With PET-OMAD-S (machine-learned potential), we obtain for rhombohedral Na₂ZnGeCl₆ (R3, #146) an atomic volume of 25.7 Å³ per atom. Calculations on tetragonal BaNi₂Sn₂O₇ (I4/mmm, #139) with r2SCAN+rVV10 (remark: not the ground state) yield an atomic volume of 12.1 Å³ per atom. With PET-OMat-S (machine-learned potential), we obtain for tetragonal BaGa₄Al₃ (P4/mmm, #123) an atomic volume of 22.2 Å³ per atom. With SOGGA11, we obtain for LaAg2Sn2 (I4/mmm) an atomic volume of 25.9 Å³ per atom. With vdW-DF2, we obtain for Ru3CN2 (Amm2) an atomic volume of 12.0 Å³ per atom. Calculations on trigonal Pd₉InSn₂ (P-3m1, #164) with r²SCAN yield an atomic volume of 16.0 Å³ per atom. Calculations on LaRuZn (P-6m2) with GGA-PBEsol yield an atomic volume of 20.9 Å³ per atom. Calculations on orthorhombic TaNb₂ (Cmmm, #65) with r²SCAN yield an atomic volume of 18.0 Å³ per atom.